Within PBE+D3(BJ), 1T-SSeSn (biaxial ε_∥ = +1.2%, (0001) plane) is found to have a lowest q = 0 optical phonon frequency ν_opt (minus sign if imaginary) of 142.0 cm⁻¹.

Within PBEsol, B2 iron rhodium (biaxial ε_∥ = -4.5%, (001) plane) (remark: without LO-TO splitting) is found to have a top zone-centre optical mode of 221 cm⁻¹.

Within PBEsol, tetragonal InNaO in P4/mmm (biaxial ε_∥ = +0.5%, (001) plane) is found to have a lattice strain Δd/d_0 of the (001) planes of -0.094 %.

Within PBEsol, rhombohedral Mn4O8Zn in R-3m is found to have a near-Fermi-level density of states (DOS, window half-width ≈ 0.4 eV) of 0.424 states/eV per atom, a near-E_F spin polarization of -75.74 % and a largest local spin magnetic moment μ_spin of 2.449 Bohr magnetons.

trigonal Cd3S2Se in P3m1 was studied in r2SCAN, where its electron effective mass m* equals 0.13 m_e.

Within rev-vdW-DF2, orthorhombic Mo3Te8W in Imm2 is found to have a volume of 25.4 Å³/atom.

In4AsPN2 in P-42m was studied in PET-OMAD-S (machine-learned potential), where its volume equals 20.6 Å³/atom.

15R-SiC in R3m (-1.2% biaxial strain in the (0001) plane) was studied in PBEsol, where its electron effective mass m* equals 0.35 m_e. When unstrained SiC (15R, R3m) is measured, the electron mass is 1 m_e.